| Crystal | Space group | System | Theory | Remark | Surface energy per unit area [J/m²] |
|---|---|---|---|---|---|
| ScVO4 | P2/c | (010) surface, 15.6 Å film | HSE | - | 0.10 |
| monoclinic barium silver nitride Ba₄Ag₂N (010) surface | P2₁/m, #11 | film 7.7 angstroms in thickness | r²SCAN | doubtful: the cells may differ in a second way, such as a distortion that only some of them made, so their differences needn't come from the stated change | 0.23 |
| Ta2CN | P-6m2 | (11-20) surface, 7.4 Å film | PET-OMAD-S (machine-learned potential) | - | 2.88 |
| MnAl | P4/mmm | (101) surface, 10.7 Å film | PET-OMat-S (machine-learned potential) | - | 1.67 |
| orthorhombic HfGa₂ intermetallic | Cmmm, #65 | (100) face, film 3.9 angstroms in thickness | r²SCAN | - | 1.72 |
| hexagonal tantalum nickel silicide TaNiSi (101̄0) surface | P6̄2m, #189 | film 10.6 angstroms in thickness | BEEF-vdW | doubtful: it includes the strain energy of another functional's geometry | 2.83 |
| orthorhombic Ti₂BN (001) surface | Cmcm, #63 | film 4.5 angstroms in thickness | GGA-PBEsol | - | 3.15 |
| monoclinic copper bismuth oxide CuBiO₂ (010) surface | C2/m, #12 | film 3.6 angstroms in thickness | r2SCAN+D3(BJ) | - | 0.40 |
| rhombohedral actinium gallium fluoride AcGaF₆ (112̄0) surface | R3̄m, #166 | film 10.7 angstroms in thickness | HSE | - | 0.30 |
| tetragonal CoNi₄Cu intermetallic | P4/mmm, #123 | (101) face, film 7.2 angstroms in thickness | r²SCAN | - | 2.34 |
| tetragonal Cs₂MoOCl₅ (100) surface | I4mm, #107 | film 7.2 angstroms in thickness | MACE-MPA-0 (machine-learned potential) | - | 0.06 |
| tetragonal Ti₅MoCu₂ intermetallic | I4/mmm, #139 | (100) face, film 8.9 angstroms in thickness | r²SCAN | - | 2.03 |